Computed values

Within DFT-r2SCAN, HfZr2C2 (space group C2/c) is found to have a crystal density of 8.26 g/cm³, a decomposition energy (negative if stable) of 54 meV per atom, a cohesion energy of 7.44 eV per atom and a DOS at EF of 0.45 per eV per atom.